First-principles data

rev-vdW-DF2 run on solid Ga(C7H14NOS)3 (C7H14NOS has SMILES CC(C)N(C(=O)[S-])C(C)C), molecular crystal, space group P-1, 2 formula units per primitive cell, hypothetical packing copied from the In analogue (remark: this method missed its lab check on differences between like compounds; probably too high, as the crystal has no thermal expansion or disorder) finished: entropy of sublimation at 298 K and 1 bar = 298 J/(mol K)